First-principles data

## 2H-aluminium phosphide, neutral H interstitial (H$_{\mathrm{i}}$), 36-atom cell, Al-rich
r2SCAN results
remark: doubtful: it includes the strain energy of another functional's geometry
E$_{form}$: 2.28 eV

## ordered Ge$_{0.6}$Si$_{0.4}$ (#166), neutral Ge vacancy (VGe) (next to 4 Si), 30-atom cell, Ge-rich
PBEsol results
E$_{form}$: 3.27 eV

## Cd4SSe2Te (Pm), neutral Te-on-Se antisite (site 1 of 2), 32-atom cell, from the pure elements
LDA results
remark: doubtful: it includes the strain energy of another functional's geometry
E$_{form}$: 0.21 eV

## Mg$_{2}$SnSiN$_{4}$ (#82), neutral Si vacancy (VSi), 40-atom cell, from the pure elements
PBE results
E$_{form}$: 11.30 eV

## ZrSnTe (#129), neutral Sn vacancy (VSn), 24-atom cell, from the pure elements
RPBE results
remark: doubtful: it includes the strain energy of another functional's geometry
E$_{form}$: 0.57 eV

## ordered Ga$_{0.5}$Al$_{0.5}$Sb (#12), neutral H interstitial (H$_{\mathrm{i}}$), 32-atom cell, from the pure elements
MACE-MPA-0 (machine-learned potential) results
E$_{form}$: 0.32 eV

## RbAu (rubidium auride) (#221), neutral Rb interstitial (Rb$_{\mathrm{i}}$), 32-atom cell, Rb-rich
PBE+D4 results
remark: doubtful: it includes the strain energy of another functional's geometry
E$_{form}$: 1.51 eV

## TiPt$_{3}$SSe$_{7}$ (#6), neutral Se vacancy (VSe) (site 6 of 7), 24-atom cell, from the pure elements
MACE-MPA-0 (machine-learned potential) results
remark: doubtful: it includes the strain energy of another functional's geometry
E$_{form}$: 1.39 eV